DFT results

When Ba3 In4 Pd4 [Immm] is calculated with r2SCAN meta-GGA, the interband ε2 (3 eV) is 13 and the interband ε2 (5 eV) is 4.2. When Ba2 Mg6 Zn1 [C2/m] is calculated with r2SCAN meta-GGA, the interband ε2 (0.5 eV) is 99, the interband ε2 (0.75 eV) is 66, the interband ε2 (1 eV) is 39, the interband ε2 (1.25 eV) is 28, the interband ε2 (1.5 eV) is 20 and the interband ε2 (2 eV) is 13. When S3 Sc2 Y1 [Immm] is calculated with r2SCAN meta-GGA, the interband ε2 (0.5 eV) is 27, the interband ε2 (0.75 eV) is 6.6, the interband ε2 (1 eV) is 3.2, the interband ε2 (1.25 eV) is 2.2, the interband ε2 (1.5 eV) is 1.8 and the interband ε2 (2 eV) is 1.7. We ran r2SCAN meta-GGA on Ce1 Cu2 Si2 Y1 [P-3m1] and found that its interband ε2 (3 eV) is 7.5 and its interband ε2 (5 eV) is 10. We ran r2SCAN meta-GGA on Y6GeSi2Se3 [C2/m] and found that its interband ε2 (0.5 eV) is 14, its interband ε2 (0.75 eV) is 13, its interband ε2 (1 eV) is 13, its interband ε2 (1.25 eV) is 13, its interband ε2 (1.5 eV) is 13 and its interband ε2 (2 eV) is 9.8. We ran r2SCAN meta-GGA on Hf2 Pt9 Zn1 [P4/mmm] and found that its interband ε2 (0.5 eV) is 31, its interband ε2 (0.75 eV) is 28, its interband ε2 (1 eV) is 23, its interband ε2 (1.25 eV) is 24, its interband ε2 (1.5 eV) is 22 and its interband ε2 (2 eV) is 39. We ran r2SCAN meta-GGA on Mg1 Pd4 Ti1 Zn2 [P4/mmm] and found that its interband ε2 (3 eV) is 14 and its interband ε2 (5 eV) is 5.5. When Ba7 Ge3 N2 [Cmmm] is calculated with r2SCAN meta-GGA, the interband ε2 (0.5 eV) is 11, the interband ε2 (0.75 eV) is 8.1, the interband ε2 (1 eV) is 8.9, the interband ε2 (1.25 eV) is 7.6, the interband ε2 (1.5 eV) is 10 and the interband ε2 (2 eV) is 13.